Mg7Cd (P-6m2)
functional: MACE-MPA-0 (machine-learned potential)
compression modulus: 38 GPa

Zr8C4O (P-4m2)
functional: SevenNet-0 (machine-learned potential)
compression modulus: 148 GPa